Q: What does HSE06 at r²SCAN's lattice give for Sc on Ga's site next to interstitial H in wurtzite GaN (P63mc) (charge +1, Cs symmetry)?
A: The H-N bond distance at the defect site is 1.023 Å and the H···N distance from the defect H atom to the nearest acceptor it points toward is 2.229 Å.